Computed values

According to r2SCAN, Cs6Ga13Ge13As8 in F-43m has a volume of 25 Å^3/atom.
According to r2SCAN+rVV10, the (010) surface of KScGeO4 in Pnma has a γ_surf of 0.5 J/m^2.
At the r2SCAN+rVV10 level, HgSb2O6 in P-31m shows an enthalpy of formation of -1.3 eV per atom.
According to r2SCAN, the (102) surface of SrCu2Si2 (strontium copper silicide) in I4/mmm has a γ_surf of 1.1 J/m^2.
At the r2SCAN level, CsTa6Si6N15 in P-62m shows a volume of 13 Å^3/atom.
At the r2SCAN level, Mo2NiRu in I4/mmm shows an enthalpy of formation of 0.0 eV per atom.
According to HSE06, Si3N4 in P2/m has a computed Eg (direct) of 5.03 eV. When Si3N4 (γ, spinel, Fd-3m) is measured, the band gap is 5.05 eV (direct).
At the r2SCAN+rVV10 level, Mg3CdB16 (magnesium cadmium boride) in Pm shows a bulk modulus K of 168 GPa.
According to r2SCAN, PbZnAlF7 (lead zinc aluminum fluoride) in C2/c has a crystallographic density Dx of 6.07 g/cm³, a signed distance to the hull of all other phases (positive above) of 19 meV atom⁻¹ and an energy of cohesion of 4.49 eV per atom.
According to HSE06, Ag2SiSe3 in Cmc21 has a computed band gap of 1.5 eV.
At the r2SCAN level, Ti5O4 (titanium oxide) in I4/m shows a magnetization M of 0.0 μB/atom.
According to r2SCAN, the (111) surface of PtZn3 intermetallic in Pm-3m has a vacuum work function of 4.8 eV.
According to r2SCAN, Bi9AuNb4W4O36 in Pm has a volume of 14 Å^3/atom.
At the PBEsol level, C14 W2Co3Si shows a bulk modulus K of 314 GPa.
According to r2SCAN+U with independent particles and HSE06's gap, at long wavelengths, Zn2Fe3RhO8 (zinc iron rhodium oxide) in R-3m (gap: HSE06, wavelength: 589, thickness: 500) has an independent-particle refractive index in the long-wavelength limit of 2.25 and a long-wavelength birefringence in the independent-particle approximation of 0.078.
According to r2SCAN, KTa14Nb8Bi4 intermetallic in P4/mmm has an average surface energy γ_avg of the Wulff particle of 0.61 J/m^2, a largest {hkl} Wulff area fraction of 76 %, a Wulff shape flatness of 5.66, a crystal elongation from the Wulff construction of 1, a Wadell sphericity of the Wulff polyhedron of 0.58 and a formation energy of a 5 nm nanoparticle of 0.118 eV per atom.